Computed values

Within r²SCAN, UAuSb₂ [P4/nmm] is found to have a heat of formation of -0.49 eV/atom.
Sc₂TiNi₄Si₄ [Immm] was studied in r²SCAN, where its atomic volume equals 13.7 A^3/atom.
Within r2SCAN+U+rVV10, RbTl₂TiCl₆ [P1̄] is found to have a size of the spin moment per titanium atom with spin-orbit interaction included of 0.83 μB and a total spin moment M_spin with spin–orbit coupling (SOC) of 1.00 μB per formula unit.
Within r²SCAN, Ca₂Pt₂In [C2/c] is found to have an electron occupation of the 5d subshell per platinum atom of 9.3, an occupied Pt 5d band center relative to the Fermi level of -3.15 eV, an electron occupation of the 5s subshell per indium atom of 1.5, an occupied In 5s band center relative to the Fermi level of -5.78 eV, an electron occupation of the 5p subshell per indium atom of 2.6 and an occupied In 5p band center relative to the Fermi level of -2.63 eV.
Rb₂NaAlAs₂ [Ibam] was studied in r2SCAN+rVV10 shifted to the HSE06 gap, where its long-wavelength refractive index equals 2.51, its electronic dielectric constant equals 6.28, its refractive index at 589 nm equals 2.92, its Δn (long-wavelength limit) equals 0.101, its optical birefringence at 589 nm equals 0.202 and its direct absorption edge (α = 1 μm⁻¹) equals 2.12 eV.
Within r²SCAN, Sc₈Si₃AsTe₄ [R3̄m] is found to have a resistivity × MFP, worst axis of 43.8 ×10⁻¹⁶ Ω m².
CaLaAgAu [F4̄3m] was studied in r²SCAN, where its ratio of absorption cross-section to particle volume for a small sphere suspended in water at wavelengths of 400 to 700 nm equals 32 μm²/μm³ and its ratio of absorption cross-section to particle volume for a small sphere suspended in water at wavelengths of 700 to 1350 nm equals 9.1 μm²/μm³.
SiH2S [Pmmn] was studied in r2SCAN+rVV10, where its hole eff. mass (b direction) equals 2.2 m_e, its effective mass of holes in the c direction equals 2.3 m_e and its m*h,a equals 3.5 m_e.
CsSrAsBr6 [P312] was studied in r2SCAN+rVV10, where its hole effective mass in the ab plane equals 24 m_e and its effective mass of holes in the c direction equals 8.9 m_e.
C₂₁H₁₈Si [P1̄] was studied in r2SCAN+rVV10, where its n-type DOS effective mass equals 4.4 m_e, its effective density of states in the conduction band at room temperature equals 2.3e+20 per cm³, its splitting between the lowest and second-lowest conduction bands equals 0.01 eV, its effective mass of a hole (m*h) equals 6.7 m_e, its effective hole mass for density of states calculations equals 8.2 m_e and its valence band effective density of states Nv at room temperature equals 5.9e+20 per cm³.
Within r²SCAN, Mg₄Ni₂Sn₅ [P2/m] is found to have a bare plasma frequency ωpl of 5.69 eV, a Fermi-surface rms average of vF of 8.57 ×10⁵ m/s, an interconnect figure of merit ρλ of 14.1 ×10⁻¹⁶ Ω m², a minimum plasma frequency of 4.17 eV, a maximum plasma frequency of 7.63 eV and an electrical resistivity times electron mean free path (ρ·λ) for transport along the best axis of 9.08 ×10⁻¹⁶ Ω m².
Within r²SCAN, LaPt₃Al₅ [Pnma] is found to have an electronic density of states at the Fermi level N(EF) of 0.36 per eV per atom.
Sr₅Sb₃O [I4/mcm] was studied in r2SCAN+rVV10, where its mean Bader atomic volume of strontium equals 21.1 Å^3, its mean Bader atomic volume of antimony equals 53.5 Å^3 and its mean Bader atomic volume of oxygen equals 19.0 Å^3.
Within r²SCAN, Mg₂ZnIn [I4/mmm] is found to have a ratio of absorption cross-section to particle volume for a small sphere suspended in water at wavelengths of 400 to 700 nm of 6.2 μm²/μm³ and a ratio of absorption cross-section to particle volume for a small sphere suspended in water at wavelengths of 700 to 1350 nm of 2.5 μm²/μm³.
Within r²SCAN, La₂RhGa [P2₁/m] is found to have a C44 of 7.2 GPa, a C55 of 19.8 GPa, a C66 of 9.6 GPa, a C15 of 10.0 GPa, a C25 of 5.5 GPa and a C35 of 4.4 GPa.
Within r2SCAN+rVV10, K₂CuAsCl₆ [C2] is found to have an electric field gradient Vzz at K of -1.00 ×10²¹ V/m², a (Vxx − Vyy)/Vzz at the K site of 0.78, an absolute value of the nuclear quadrupole coupling constant of potassium of 1.45 MHz, a maximum potassium nuclear quadrupole resonance (NQR) frequency of 0.797 MHz, an electric field gradient Vzz at Cu of 3.12 ×10²¹ V/m² and a (Vxx − Vyy)/Vzz at the Cu site of 0.39.
BaAgAl₆ [P4/mmm] was studied in r²SCAN, where its barium 5d density of states at the Fermi energy per eV per barium atom equals 0.34, its silver 4d density of states at the Fermi energy per eV per silver atom equals 0.059 and its aluminum 3p density of states at the Fermi energy per eV per aluminum atom equals 0.23.
ScMg₃Pd₄ [P4/mmm] was studied in r²SCAN, where its bulk elastic modulus equals 107 GPa.
CaLaCuSi₃ [Fmmm] was studied in r²SCAN, where its atomic volume equals 20.9 A^3/atom.
BaSr2Np3N8 [R3m] was studied in r²SCAN, where its CBM effective mass equals 4.60 m_e.
RaZnAsF [P4/nmm] was studied in r²SCAN, where its CBM effective mass equals 0.23 m_e.
BaMgRuIn₂ [P4/mmm] was studied in r²SCAN, where its CIELAB lightness L* equals 72, its color coordinate a* equals 0.00, its CIELAB b* equals 1 and its CIELAB chroma C* equals 1.
Ca₃Pd₄Al₄ [I4̄3m] was studied in r²SCAN, where its atomic volume equals 20.9 A^3/atom.
Within r²SCAN, TiTa4Nb3 [Pmmm] is found to have a log-log slope of magnetic moment versus volume of 17.3 and an incompressibility K of 175 GPa.